Relaxed structures from a DFT study of these cases, among others:
- the reaction ZrI2* + F* + HI(g) → ZrI3* + HF(g) at the added Zr atom (originally bonded to 6 F) on β-ZrF4(100) with one added ZrF4 unit
- the reaction ZrI3* + F* → ZrFI3(g) at the added Zr atom (originally bonded to 6 F) on β-ZrF4(100) with one added ZrF4 unit
- the reaction Zr* + 4 F* → ZrF4(g) at the added Zr atom (originally bonded to 6 F) on β-ZrF4(100) with one added ZrF4 unit
- the reaction Zr* + 4 F* + 3 HI(g) → ZrFI3(g) + 3 HF(g) at the added Zr atom (originally bonded to 6 F) on β-ZrF4(100) with one added ZrF4 unit
- the etch reaction ZrF4(s) + 3 HI(g) → ZrFI3(g) + 3 HF(g) of bulk ZrF4 (C2/c)
- the reaction ZrI2* + F* + SiI4(g) → ZrI3* + SiFI3(g) at the added Zr atom (originally bonded to 6 F) on β-ZrF4(100) with one added ZrF4 unit
- the reaction Zr* + 4 F* + 3 SiI4(g) → ZrFI3(g) + 3 SiFI3(g) at the added Zr atom (originally bonded to 6 F) on β-ZrF4(100) with one added ZrF4 unit
- the added Zr atom (originally bonded to 6 F) carrying 2 I (the surface has 2 F fewer) on β-ZrF4(100) with one added ZrF4 unit

They can include metastable forms and reference structures, such as a clean host or a free molecule. Learned potentials proposed many of the starting structures, and made any amorphous part.

A slab (F129I3Zr33), relaxed in r2SCAN+rVV10 with the first 54 atoms held:
165
Lattice="12.5928 0 0 3.1541 12.1914 0 0 0 35" pbc="T T F"
F 8.293 0.229 6.013
F 3.203 1.425 6
F 3.574 6.325 6.014
F 11.076 7.521 6
F 10.513 4.226 6.604
F 6.764 6.041 6.618
F 5.794 10.322 6.604
F 14.638 12.137 6.617
F 1.495 4.386 6.896
F 9.369 10.482 6.896
F 5.878 0.895 7.079
F 13.751 6.991 7.079
F 4.005 3.724 7.285
F 11.879 9.819 7.285
Zr 4.113 1.719 7.613
Zr 2.83 5.574 7.57
Zr 11.987 7.815 7.613
Zr 10.704 11.67 7.57
F 10.845 2.102 8.087
F 6.126 8.197 8.088
F 8.74 5.354 8.188
F 4.021 11.45 8.188
F 11.486 5.972 8.32
F 6.767 12.068 8.32
F 4.787 5.819 8.4
F 12.66 11.915 8.4
Zr 11.532 0.152 8.48
Zr 10.416 4.125 8.471
Zr 6.812 6.248 8.48
Zr 5.697 10.221 8.471
F 7.436 0.999 9.049
F 2.662 2.151 9
F 2.717 7.094 9.049
F 10.536 8.247 9.001
F 0.376 1.393 9.327
F 5.309 2.244 9.284
F 8.855 3.015 9.265
F 12.305 3.808 9.312
F 6.688 4.335 9.289
F 8.249 7.488 9.327
F 13.182 8.34 9.285
F 4.135 9.111 9.265
F 7.586 9.904 9.312
F 14.561 10.431 9.289
F 2.225 4.56 9.396
F 10.1 10.656 9.396
F 10.72 0.757 10.428
Zr 7.088 2.545 10.386
Zr 1.327 2.974 10.4
F 10.132 5.055 10.414
F 6.001 6.853 10.428
Zr 2.369 8.641 10.386
Zr 9.201 9.069 10.4
F 5.413 11.15 10.414
F 14.064 7.064 11.444
F 11.01 9.439 11.429
F 6.197 0.974 11.454
F 1.84 1.191 11.455
F 8.641 1.629 11.481
F 3.096 3.352 11.488
F 5.617 3.495 11.547
F 8.036 4.034 11.463
F 9.713 7.303 11.453
F 3.925 7.741 11.512
F 3.317 10.139 11.479
F 8.676 10.734 11.545
F 12.291 2.453 11.565
F 13.405 4.637 11.556
F 7.554 8.556 11.556
F 13.508 9.582 11.556
Zr 9.385 5.391 12.328
F 7.492 6.175 12.316
F 12.227 0.095 12.358
Zr 10.611 1.469 12.36
F 10.305 3.488 12.363
Zr 5.893 7.558 12.376
F 5.582 9.589 12.41
Zr 4.67 11.482 12.352
F 5.084 5.701 12.802
F 11.389 5.691 12.77
F 6.676 11.797 12.775
F 12.999 11.785 12.762
F 10.595 11.334 13.019
Zr 12.163 9.924 13.125
F 4.617 1.791 13.179
Zr 4.294 3.81 13.166
F 2.679 5.175 13.181
Zr 13.39 5.991 13.188
F 12.459 7.897 13.197
Zr 8.691 12.089 13.171
F 2.219 7.417 13.88
F 10.453 9.025 13.885
F 1.501 0.62 13.984
F 6.897 1.237 14.043
F 9.286 1.804 13.955
F 2.626 2.8 13.997
F 6.244 3.641 14.036
F 13.058 4.021 14.035
F 8.653 4.335 13.994
F 9.366 6.73 13.956
F 7.144 7.903 14.044
F 8.369 10.204 14.046
F 11.795 1.846 14.082
F 4.636 7.934 14.054
F 14.04 9.764 14.105
F 3.91 10.402 14.081
Zr 0.972 2.304 15.128
Zr 7.842 2.764 15.116
F 4.147 4.482 15.112
F 12.828 6.246 15.119
Zr 8.9 8.403 15.115
Zr 3.058 8.798 15.125
F 11.951 10.812 15.069
F 4.876 0.227 15.153
F 10.724 7.651 15.889
F 9.602 3.158 16.121
F 3.493 6.963 16.133
F 0.212 0.682 16.214
F 8.27 0.958 16.197
F 2.653 1.405 16.24
F 13.955 8.236 16.202
F 7.324 9.2 16.189
F 6.113 2.308 16.291
F 1.894 3.805 16.253
F 9.75 9.991 16.278
F 7.459 4.398 16.351
F 15.115 10.381 16.443
F 12.144 3.077 16.477
F 8.333 6.921 16.46
F 4.693 9.17 16.47
Zr 3.323 5.114 17.044
Zr 11.222 11.249 16.978
Zr 4.547 1.197 17.062
F 5.385 5.497 17.082
Zr 12.351 7.261 17.18
F 12.092 9.435 17.197
F 6.908 11.464 17.328
F 6.303 0.013 17.411
F 4.047 3.182 17.441
F 11.452 5.436 17.356
F 14.05 5.946 17.359
F 13.196 11.845 17.405
Zr 7.264 5.743 17.933
Zr 6.139 9.66 17.9
Zr 15.208 11.82 17.891
Zr 10.706 3.471 17.978
F 6.244 7.581 17.99
F 4.543 11.222 18.044
F 9.145 4.863 18.208
F 10.501 7.796 18.365
F 11.816 1.526 18.466
F 9.347 2.264 18.588
F 8.058 9.422 18.676
F 4.47 1.133 18.941
F 3.494 5.353 18.898
F 13.029 7.672 18.889
F 6.623 4.584 19.262
F 8.181 6.885 19.451
F 14.837 10.956 19.517
F 11.565 3.942 19.588
F 5.481 9.458 19.65
I 11.066 10.891 19.883
Zr 9.452 8.395 20.061
I 11.033 6.88 21.63
I 7.97 9.492 22.07

A slab (F129I3Zr33), relaxed in r2SCAN+rVV10 with the first 54 atoms held:
165
Lattice="12.5928 0 0 3.1541 12.1914 0 0 0 35" pbc="T T F"
F 8.293 0.229 6.013
F 3.203 1.425 6
F 3.574 6.325 6.014
F 11.076 7.521 6
F 10.513 4.226 6.604
F 6.764 6.041 6.618
F 5.794 10.322 6.604
F 14.638 12.137 6.617
F 1.495 4.386 6.896
F 9.369 10.482 6.896
F 5.878 0.895 7.079
F 13.751 6.991 7.079
F 4.005 3.724 7.285
F 11.879 9.819 7.285
Zr 4.113 1.719 7.613
Zr 2.83 5.574 7.57
Zr 11.987 7.815 7.613
Zr 10.704 11.67 7.57
F 10.845 2.102 8.087
F 6.126 8.197 8.088
F 8.74 5.354 8.188
F 4.021 11.45 8.188
F 11.486 5.972 8.32
F 6.767 12.068 8.32
F 4.787 5.819 8.4
F 12.66 11.915 8.4
Zr 11.532 0.152 8.48
Zr 10.416 4.125 8.471
Zr 6.812 6.248 8.48
Zr 5.697 10.221 8.471
F 7.436 0.999 9.049
F 2.662 2.151 9
F 2.717 7.094 9.049
F 10.536 8.247 9.001
F 0.376 1.393 9.327
F 5.309 2.244 9.284
F 8.855 3.015 9.265
F 12.305 3.808 9.312
F 6.688 4.335 9.289
F 8.249 7.488 9.327
F 13.182 8.34 9.285
F 4.135 9.111 9.265
F 7.586 9.904 9.312
F 14.561 10.431 9.289
F 2.225 4.56 9.396
F 10.1 10.656 9.396
F 10.72 0.757 10.428
Zr 7.088 2.545 10.386
Zr 1.327 2.974 10.4
F 10.132 5.055 10.414
F 6.001 6.853 10.428
Zr 2.369 8.641 10.386
Zr 9.201 9.069 10.4
F 5.413 11.15 10.414
F 14.071 7.051 11.431
F 11.002 9.425 11.437
F 6.189 0.985 11.466
F 1.845 1.192 11.458
F 8.639 1.625 11.482
F 3.099 3.361 11.483
F 5.609 3.495 11.539
F 8.035 4.03 11.464
F 9.712 7.3 11.451
F 3.927 7.742 11.511
F 3.32 10.141 11.479
F 8.664 10.744 11.528
F 12.295 2.451 11.567
F 13.413 4.631 11.572
F 7.554 8.556 11.557
F 13.514 9.582 11.563
F 10.306 3.483 12.35
Zr 9.386 5.391 12.327
F 7.493 6.172 12.307
F 12.229 0.096 12.359
Zr 10.612 1.468 12.359
Zr 5.893 7.558 12.374
F 5.585 9.594 12.415
Zr 4.672 11.484 12.353
F 5.086 5.701 12.814
F 11.39 5.682 12.777
F 6.676 11.802 12.786
F 13.001 11.783 12.755
F 10.59 11.321 12.981
Zr 12.16 9.928 13.126
F 4.621 1.789 13.22
Zr 4.297 3.805 13.162
F 2.684 5.19 13.212
Zr 13.392 6.003 13.188
F 12.45 7.893 13.151
Zr 8.694 12.081 13.176
F 2.21 7.459 13.849
F 9.368 6.746 13.949
F 1.494 0.609 13.995
F 9.298 1.798 13.958
F 2.591 2.804 13.952
F 6.271 3.627 14.003
F 8.674 4.336 13.991
F 7.136 7.881 14.04
F 10.501 9.025 13.961
F 8.38 10.169 14.004
F 6.917 1.209 14.056
F 11.804 1.853 14.085
F 13.048 4.057 14.072
F 4.639 7.952 14.051
F 3.891 10.403 14.08
F 13.992 9.765 14.151
F 11.91 10.91 15.049
Zr 0.975 2.309 15.129
Zr 7.85 2.762 15.115
F 4.168 4.418 15.115
F 12.815 6.316 15.122
Zr 8.881 8.393 15.124
Zr 3.062 8.8 15.129
F 4.914 0.182 15.169
F 3.487 6.911 16.041
F 10.647 7.613 15.966
F 9.617 3.169 16.112
F 7.271 9.211 16.143
F 8.29 0.978 16.239
F 2.692 1.416 16.203
F 14.029 8.223 16.247
F 0.241 0.701 16.259
F 6.11 2.311 16.267
F 1.911 3.793 16.251
F 7.461 4.402 16.315
F 9.712 10.014 16.251
F 15.088 10.429 16.424
F 12.153 3.089 16.489
F 8.259 6.921 16.46
F 4.651 9.124 16.535
Zr 3.338 5.114 17.03
F 5.392 5.573 17.018
Zr 11.205 11.238 16.961
Zr 4.562 1.206 17.066
F 12.117 9.419 17.054
Zr 12.367 7.273 17.177
F 6.91 11.472 17.329
F 11.481 5.451 17.383
F 14.061 5.926 17.351
F 6.319 0.051 17.466
F 4.069 3.2 17.45
F 13.126 11.779 17.59
Zr 7.24 5.711 17.937
Zr 6.165 9.666 17.905
Zr 15.197 11.815 17.91
Zr 10.699 3.496 17.975
F 4.532 11.193 18.046
F 9.155 4.936 18.15
F 6.296 7.588 18.066
F 11.754 1.525 18.459
F 10.596 7.862 18.458
F 8.147 9.414 18.541
F 9.304 2.343 18.593
F 13.132 7.728 18.838
F 4.411 1.161 18.938
F 3.553 5.416 18.874
F 10.793 10.561 18.859
F 6.575 4.303 18.994
F 11.523 3.966 19.605
F 14.912 10.971 19.561
F 5.656 9.546 19.708
Zr 9.773 9.04 19.983
I 8.113 6.759 20.636
I 8.511 10.946 21.474
I 11.684 8.432 21.78

A slab (F129I3Zr33), relaxed in r2SCAN+rVV10 with the first 54 atoms held:
165
Lattice="12.5928 0 0 3.1541 12.1914 0 0 0 35" pbc="T T F"
F 8.293 0.229 6.013
F 3.203 1.425 6
F 3.574 6.325 6.014
F 11.076 7.521 6
F 10.513 4.226 6.604
F 6.764 6.041 6.618
F 5.794 10.322 6.604
F 14.638 12.137 6.617
F 1.495 4.386 6.896
F 9.369 10.482 6.896
F 5.878 0.895 7.079
F 13.751 6.991 7.079
F 4.005 3.724 7.285
F 11.879 9.819 7.285
Zr 4.113 1.719 7.613
Zr 2.83 5.574 7.57
Zr 11.987 7.815 7.613
Zr 10.704 11.67 7.57
F 10.845 2.102 8.087
F 6.126 8.197 8.088
F 8.74 5.354 8.188
F 4.021 11.45 8.188
F 11.486 5.972 8.32
F 6.767 12.068 8.32
F 4.787 5.819 8.4
F 12.66 11.915 8.4
Zr 11.532 0.152 8.48
Zr 10.416 4.125 8.471
Zr 6.812 6.248 8.48
Zr 5.697 10.221 8.471
F 7.436 0.999 9.049
F 2.662 2.151 9
F 2.717 7.094 9.049
F 10.536 8.247 9.001
F 0.376 1.393 9.327
F 5.309 2.244 9.284
F 8.855 3.015 9.265
F 12.305 3.808 9.312
F 6.688 4.335 9.289
F 8.249 7.488 9.327
F 13.182 8.34 9.285
F 4.135 9.111 9.265
F 7.586 9.904 9.312
F 14.561 10.431 9.289
F 2.225 4.56 9.396
F 10.1 10.656 9.396
F 10.72 0.757 10.428
Zr 7.088 2.545 10.386
Zr 1.327 2.974 10.4
F 10.132 5.055 10.414
F 6.001 6.853 10.428
Zr 2.369 8.641 10.386
Zr 9.201 9.069 10.4
F 5.413 11.15 10.414
F 6.233 0.946 11.441
F 1.828 1.19 11.447
F 14.068 7.049 11.442
F 9.704 7.288 11.445
F 8.646 1.645 11.487
F 3.073 3.34 11.514
F 5.626 3.488 11.548
F 8.03 4.055 11.463
F 13.377 4.656 11.525
F 3.912 7.737 11.49
F 10.98 9.437 11.483
F 3.306 10.155 11.456
F 12.281 2.464 11.561
F 7.557 8.556 11.56
F 13.497 9.559 11.566
F 8.686 10.725 11.561
Zr 9.376 5.387 12.348
Zr 4.663 11.487 12.343
F 12.217 0.104 12.371
Zr 10.604 1.467 12.372
F 10.292 3.489 12.388
F 7.482 6.19 12.368
Zr 5.884 7.558 12.362
F 5.56 9.578 12.388
F 5.084 5.686 12.74
F 11.386 5.68 12.795
F 6.671 11.773 12.751
F 12.975 11.775 12.767
F 4.607 1.794 13.079
F 2.685 5.157 13.127
Zr 13.405 5.977 13.139
F 10.577 11.293 13.13
Zr 4.314 3.818 13.187
F 12.476 7.877 13.2
Zr 12.166 9.911 13.172
Zr 8.682 12.101 13.161
F 9.355 6.759 13.942
F 1.525 0.66 13.968
F 6.883 1.246 14.033
F 9.28 1.788 13.975
F 13.115 4.028 14.018
F 8.628 4.328 14.035
F 2.194 7.332 13.956
F 4.574 7.868 13.981
F 10.49 8.963 13.992
F 3.885 10.428 14.016
F 11.808 1.881 14.072
F 2.723 2.82 14.125
F 6.225 3.634 14.079
F 7.08 7.988 14.067
F 14.093 9.743 14.069
F 8.358 10.208 14.098
F 4.757 0.289 15.056
Zr 0.985 2.302 15.144
F 4.18 4.644 15.103
F 12.747 6.242 15.116
Zr 8.83 8.414 15.129
Zr 3.093 8.807 15.111
F 12.034 10.672 15.139
Zr 7.829 2.732 15.171
F 9.629 3.114 16.131
F 10.544 7.532 16.089
F 13.893 8.249 16.141
F 4.867 9.283 16.079
F 12.737 0.636 16.163
F 8.252 0.914 16.235
F 1.879 3.983 16.249
F 8.147 6.779 16.229
F 2.528 1.478 16.33
F 6.073 2.235 16.262
F 3.489 7.05 16.254
F 9.8 9.914 16.29
F 12.201 3.027 16.48
F 7.43 4.275 16.51
F 7.455 9.144 16.474
F 15.229 10.274 16.539
Zr 4.484 1.127 17.032
Zr 12.342 7.149 16.977
Zr 3.383 5.14 17.082
F 11.437 5.319 17.092
Zr 11.212 11.192 17.063
F 6.76 11.45 17.1
F 5.419 5.575 17.222
F 12.031 9.214 17.341
F 13.244 11.744 17.307
F 9.362 12.122 17.269
F 4.065 3.186 17.354
F 14.014 6.128 17.567
Zr 5.932 9.664 17.926
Zr 15.215 11.804 17.915
Zr 10.744 3.41 17.959
Zr 7.398 5.819 17.973
F 9.21 4.798 18.209
F 6.447 7.633 18.22
F 4.576 11.425 18.18
F 11.844 1.532 18.47
F 9.401 2.233 18.639
F 4.277 8.977 18.622
F 11.468 7.188 18.83
F 4.41 1.072 18.903
F 3.411 5.207 18.951
F 8.788 7.083 18.986
F 11.701 4.101 19.444
F 6.755 4.931 19.495
F 6.95 10.05 19.463
F 14.753 11.033 19.56
I 11.042 11.055 19.792
Zr 10.214 7.291 20.594
F 9.133 8.628 21.321
I 9.353 5.071 21.854
I 12.558 7.738 21.916
